DFT results

With r²SCAN, we obtain for ordered Sr<sub>2</sub>Ir<sub>2</sub>GaSi<sub>0.5</sub>Ge<sub>0.5</sub> (I4mm) (+2.4% uniaxial strain along [100]) a lattice parameter c of 15.10 Å, a crystallographic density D<sub>x</sub> of 8.004 g/cm^3, an average nearest-neighbor distance ⟨d<sub>NN</sub>⟩ of 2.700 Å, a minimum first-shell distance around Si of 2.405 Å, a maximum first-shell bond length around silicon of 2.405 Å and an average lateral strain of -0.811 %.
With PET-OMat-S (machine-learned potential), we obtain for Al<sub>2</sub>Rh<sub>3</sub>Fe (P4/mmm) a second-order elastic constant C<sub>44</sub> of 111.4 GPa, a Poisson's ratio (Voigt–Reuss–Hill average) of 0.292, an aggregate compressional wave velocity V<sub>P</sub> of 5.972 km/s, a shear sound speed (polycrystalline) of 3.237 km/s and a θ<sub>D</sub>^el of 451.3 K.